First-principles data

formula  space group  theory  remark  net moment [μB per atom]
SnNbS<sub>2</sub>  R-3m  r²SCAN+rVV10  -  0.00
Ni4Ga2Ge5  R3m  DFT-r2SCAN  -  0.00
Ac<sub>2</sub>SiF<sub>2</sub>  P-3m1  r²SCAN+rVV10  -  0.00
Ca3Pd12Ag  Im-3m  DFT-r2SCAN  -  0.00
Cu<sub>2</sub>Cd<sub>5</sub>InS<sub>8</sub>  P-42m  DFT-r2SCAN  the magnetic order is undecided  0.00
ErAgSe<sub>2</sub>  P2<sub>1</sub>2<sub>1</sub>2<sub>1</sub>  DFT-r2SCAN  4f moments left out  0.00
Y<sub>2</sub>Zr<sub>2</sub>O<sub>7</sub>  Fd-3m  r²SCAN+rVV10  -  0.00
Ba<sub>2</sub>Si  Pnma  DFT-PBEsol  -  0.00
tetragonal SrSnO<sub>3</sub>  I4/mcm  r²SCANh  -  0.00
CoNiRhZn  F-43m  DFT-r2SCAN  -  0.75
AsPO<sub>5</sub>  C2/c  r²SCAN+rVV10  -  0.00
dellaite (Ca<sub>6</sub>Si<sub>3</sub>O<sub>11</sub>(OH)<sub>2</sub>)  -  DFT-r2SCAN  -  0.00
Ba19Se21  P-1  r²SCAN+rVV10  -  0.00
FeCo2Ge2As4  P21/c  DFT-r2SCAN  -  0.00
GeSeS  P2<sub>1</sub>/c  r²SCAN+rVV10  -  0.00
Ti<sub>2</sub>FeCo<sub>3</sub>GaGe  P4/nmm  DFT-r2SCAN  the magnetic order is undecided  0.00